Computed values

Crystal	Symmetry	Method	Mean atomic volume [A^3/atom]
Al3Ge	Fm-3m	PBEsol	17.1
VNbMoP3	R3	PBEsol	14.3